monoclinic HfO2, pair made of substitutional Zr on the Hf site and an O self-interstitial, charge 0, on the O site with 3 Hf at 2.04 to 2.14 Å, atom: Hf with 8 O at 2.05 to 2.43 Å, 2.4 Å from the defect by HSE06 ΔSCF on r²SCAN geometries (remark: such values missed their lab check, which had only other elements; the frozen core may make Hf's shifts 10 to 20% too large) -> ΔEB(Hf 4f) relative to the perfect crystal 0.26 eV
the gas-phase dissociation NiCl2(C2H4)⁻ → NiCl(C2H4) + Cl⁻ by ωB97M-V//ωB97X-D3(BJ) (remark: not checked against measurements) -> D(0 K) 1.88 eV